DFT results

With r2SCAN+rVV10, we obtain for a C atom (in C4H12N2Si; bonded to 3 H and N; one of 4 alike) of the adsorbed product of the step O-SiH(NMe2)2* + H → O-Si(NMe2)2* + H2 (earlier: SiH(NMe2)3 binds at O-H and loses NMe2 as HNMe2) on hydroxylated α-cristobalite SiO₂(101) (single silanols, 4.9 OH/nm²) (surface coverage 0.61 nm⁻²) (remark: the product may have lower forms) a shortest bond length C-H of 1.09 Å, a longest bond length C-H of 1.10 Å, a bond length C-N of 1.47 Å and a height above the adsorbate-free surface's top heavy atom of 1.6 Å.